Formula  System  Method  Remark  Isotropic ¹³⁹La hyperfine coupling a [MHz]  Axial ¹³⁹La hyperfine coupling b (A∥ = a + 2b) [MHz]
hexagonal lanthanum oxide  yttrium-for-lanthanum substitution next to a silicon-for-lanthanum substitution ($\mathrm{Y_{La}}$–$\mathrm{Si_{La}}$), charge 0, spin 1/2, about Cs symmetry, nucleus: La with 7 O at 2.35 to 2.75 Å, 6.64 Å from the atom with the most spin, mean of 2 alike  r²SCAN on HSE06 geometries  this charge is never the stable one; the isotropic part lacks core polarization  12.9  -0.23